Computed values

K1 La1 O3 Pd1 [C2/m, no. 12], (010) in-plane biaxial strain of +0.8%
functional: SevenNet-l3i5 (machine-learned potential)
energy relative to the unstrained structure: 0.803 meV per atom
mean in-plane stress (negative in compression): 0.946 GPa

L10 FePt [P4/mmm, no. 123], (001) in-plane biaxial strain of +0.5%
functional: PET-OMat-S (machine-learned potential)
remark: without LO-TO splitting
highest phonon wavenumber at q = 0 (without LO–TO splitting): 241 cm⁻¹

GeSSe [Pc]
functional: GGA-PBEsol
formation energy: -0.3 eV per atom

Ga1 In1 S3 [R$\bar{3}$, no. 148], uniaxial strain ε = -1.5% along [0001]
functional: GGA-PBE
lattice parameter a: 6.446 Å
c: 17.18 Å
ρ: 4.525 g/cm^3
average distance from each atom to its closest neighbor: 2.469 Å
shortest S–neighbor distance in the first coordination shell: 2.445 Å
maximum first-shell bond length around sulfur: 2.751 Å

ordered Hf$_{0.25}$Zr$_{0.5}$Ti$_{0.25}$O$_{2}$ [P2, no. 3], P2 atomic arrangement with 75% mixed pairs
functional: PBEsol+U
total energy with respect to the C222 configuration with 100% unlike-atom pairs: 0.809 meV per atom

As1 In4 N1 P2 [R3m, no. 160]
functional: GGA-PBE
ρ: 5.175 g/cm^3
average distance from each atom to its closest neighbor: 2.450 Å
lattice parameter a: 4.094 Å
c: 40.47 Å
mean distance d$_{avg}$ of the 4 nearest atoms from the N site: 2.366 Å

Al1 As1 N1 Sb1 [P3m1, no. 156]
functional: GGA-PBEsol
D(E) averaged from about 0.2 eV below to about 0.2 eV above E$_{F}$: 0.286 states/eV per atom

Bi2 Fe1 O6 Sc1 [R3, no. 146], uniaxial strain ε = +2.4% along [0001]
functional: GGA-PBEsol
remark: doubtful
effective mass of electrons: 3.46 mₑ

Mg2 O6 Si1 Ti1 [R$\bar{3}$, no. 148], R$\bar{3}$ atomic arrangement with 0% mixed pairs
functional: DFT-LDA
remark: doubtful: it includes the strain energy of another functional's geometry
relative energy vs. R3 ordering: -0.100 meV per atom

Sb2 Te3 [R$\bar{3}$m, no. 166], uniaxial strain ε = +1.5% along [11$\bar{2}$0]
functional: PBE+D3(BJ)
energy relative to the unstrained structure: 1.096 meV per atom
σ$_{uniaxial}$ (tensile > 0): 0.742 GPa

ordered Ta$_{0.5}$Nb$_{0.5}$N [P$\bar{6}$, no. 174], (0001) in-plane biaxial strain of -2.4%
functional: PET-OMat-S (machine-learned potential)
energy relative to the unstrained structure: 27.09 meV per atom
mean in-plane stress (negative in compression): -15.99 GPa

Cd3 S2 Se1 [P3m1, no. 156]
functional: PET-OMat-S (machine-learned potential)
mean atomic volume: 27 Å^3/atom